Simulation summary

G₀W₀@r2SCAN + r2SCAN relaxation energies gives B on Mg's site in MgO in Fm-3m (remark: the host's gap may be too narrow; not converged with the cell's size; not checked against measurements) a charge-state transition level (+1/0) referenced to the VBM of 6.60 eV and a charge-state transition level (0/-1) referenced to the VBM of 7.00 eV.
rev-vdW-DF2 gives SiClI3 adsorbed on Si-terminated IrSi(011) (axes b < a < c) (remark: this method missed its lab check; some starts fell apart, so it may be short-lived) a binding energy to the surface (negative if bound) of -0.89 eV and a ΔE_f [HCl(g)/SiH4(g)/HI(g)/H2(g) reference] of -3.65 eV.